First-principles data

Compound & System & Method & Remark & Result \\
\hline
hydroxylated monoclinic HfO$_2$($\bar{1}$11) surface bearing 2.3 terminal OH and 2.3 bridging OH per nm² & reaction O-H* + SiH3Me → O-SiH2Me* + H2 (first ligand exchange), 1.31 nm² cell & transition-state theory on RPBE//r2SCAN+rVV10 & r2SCAN+rVV10 missed its lab check on barriers & log10 of the reaction rate per free site (s⁻¹) from the gas phase at 1 Torr and 100 °C -12.7; log10 of the reaction rate per free site (s⁻¹) from the gas phase at 1 Torr and 200 °C -9.7; log10 of the reaction rate per free site (s⁻¹) from the gas phase at 1 Torr and 300 °C -7.7; log10 of the reaction rate per free site (s⁻¹) from the gas phase at 1 Torr and 400 °C -6.2 \\
amorphous Ga-Zn oxide (Ga:Zn = 1:2) & O atom (bonded to 1 Ga and 3 Zn; 3.21 Å from the defect) at an O vacancy holding one H (charge +1; as H on metal; the missing O was bonded to 1 Ga and 2 Zn; nearest metals Ga at 1.8 Å, Zn at 1.9 Å, Zn at 2.4 Å, Zn at 3.3 Å and Zn at 3.4 Å) & r2SCAN meta-GGA & such values missed their lab check; a learned potential made the glass & NQCC C_Q for ¹⁷O -2.04 MHz; quadrupolar asymmetry parameter η$_Q$ 0.10 \\
Ge(111), with one H on each top Ge atom & etch step I(g) → I (on its neighbour Ge), with the surface's Ge-Ge parted (the first reaction of I• near the Ge-Ge back bond of (*Ge)GeI3; once the site has reacted with 2 HI), 1.25 nm² cell & HSE06-D3(BJ)//r2SCAN+rVV10 & this method missed its lab check on barriers; a barrierless path may exist; another bond may react more easily; its electronic state is in doubt; semilocal DFT tends to lower or remove radicals' barriers; without the halogen atom's spin-orbit coupling & transition state energy with respect to the separated reactants -0.48 eV \\
GaN (gallium(III) nitride) & Mn–Be complex (Mn$_{Ga}$–Be$_{i}$), in its lowest form at each charge & HSE06 hybrid DFT & not checked against measurements & lowest principal value of the defect elastic dipole, q = +2, Fermi energy at the valence-band maximum (expansion positive) 6.1 eV; intermediate principal value of the force dipole tensor (elastic dipole, positive for dilation of the crystal) in the +2 charge state, E$_F$ at the valence band top 12.7 eV; largest eigenvalue of the defect force-dipole tensor at charge +2, with the Fermi level at the valence band edge (positive when the defect expands the lattice) 13.1 eV \\
pristine tungsten (110) substrate & F atom (bonded to W of the surface) of reacted hexafluorobutadiene (split into 3 × F (on W) and C4F3 (on W)), coverage 0.88 per nm² & PBEsol ΔSCF on r2SCAN+rVV10 geometries & not checked against measurements; other products may be lower & ΔE$_B$(F 1s) + Φ(adsorbate-free surface), relative to gaseous C$_4$F$_6$ F bonded to C at 1.31 Å -6.00 eV \\
ScF3(100) at its fivefold site & ligand transfer F* + HI → I* + HF, which hands I to a top Sc atom (originally bonded to 5 F), 1.62 nm² cell & HSE06-D3(BJ)//r2SCAN+rVV10 & r2SCAN+rVV10 missed its lab check on barriers; a barrierless path may exist; a higher saddle may lie on the way; the saddle covers only a later part of the step; the saddle covers only part of the step; the saddle may be that of another motion & transition-state energy relative to the adsorbed products 0.08 eV \\
amorphous In-Ga-Zn-O (In:Ga:Zn = 1:1:2) & O atom (bonded to 1 In and 3 Zn at 1.97 to 2.25 Å), defect-free, quenched sample 8 & HSE06 on r2SCAN geometries & such values missed their lab check; a learned potential made the glass & NQCC C_Q for ¹⁷O 3.32 MHz \\
Si (silicon) & C–Co complex (C$_{Si}$–Co$_{i}$), net spin 2 μB at charge +1 and 1 μB at charge 0 & HISS & the pair isn't bound at some charges; such values missed their lab check & structural relaxation energy of the q = +1 state from the atomic positions of the q = 0 state 0.35 eV; HR factor, q = +1, starting at the q = 0 geometry 15; ħω_eff, charge state q = +1, along the +1/0 configuration coordinate 23 meV; structural relaxation energy of the q = 0 state from the atomic positions of the q = +1 state 0.39 eV; HR factor, q = 0, starting at the q = +1 geometry 15; ħω_eff, charge state q = 0, along the +1/0 configuration coordinate 26 meV \\
Si dangling bond (backed by two C and one O) with added H near the interface of SiO2 on 3C-SiC(001) & 0.8 Å into the 3C-SiC from interface 2 & HISS & one site in one model; a lower structure may be missing; the same calculation in HSE06 missed its lab check & E$_b$(H) at constant q = 0 (vs. free H atom, E$_b$ > 0 means bound) 3.49 eV; binding energy (positive if bound) relative to a free H atom (Fermi level at the VBM of 3C-SiC) 1.39 eV; binding energy (positive if bound) relative to a free H atom (Fermi level at mid-gap of 3C-SiC) 2.76 eV; binding energy (positive if bound) relative to a free H atom (Fermi level at the CBM of 3C-SiC) 3.49 eV \\
otherwise clean Si(001)-2×1, with one C atom in the nearest like top site that isn't bonded to the site & reaction PH2* → PH* + H* (decomposition of an adsorbed fragment; the group's H moves to a surface Si atom that is two bonds from its site) at the two atoms of one dimer (Si-PH2 and Si-H), 2.36 nm² cell & RPBE//r2SCAN+rVV10 & not checked against measurements; a bare dimer is flat rather than buckled in some state & energy change of the reaction 0.39 eV; energy of reaction to the product, lowest-energy site found -0.35 eV \\
amorphous oxide of Ga and Zn in the atomic ratio 1:1 & Zn atom (bonded to 4 O at 1.87 to 2.21 Å), defect-free, quenched sample 7 & r2SCAN meta-GGA & such values missed their lab check; a learned potential made the glass & ⁶⁷Zn quadrupolar coupling constant C_Q 33.7 MHz; quadrupolar asymmetry parameter η$_Q$ 0.30 \\
dissociation of adsorbed TiF$_4$ into adsorbed TiF$_3$ and adsorbed F on the Al-terminated (110) surface of Al$_3$Ti precovered with 15.0 F per nm² & 1.4 nm² cell & harmonic transition-state theory on rev-vdW-DF2 & this method missed its lab check on clean surfaces' barriers; the layer has a lower arrangement that the search missed; the surface itself rearranges; the layer rearranges into a higher form than its reference, and a lower one may exist; may include a further rebuilding of the surface; a lower path, on which other bonds change too, may exist; only an estimate, as no saddle converged; may be too fast, as any rise to the separated fragments isn't counted & log₁₀ of the reaction probability per gas-surface collision at 300 °C, without blocking by the layer -23.6 \\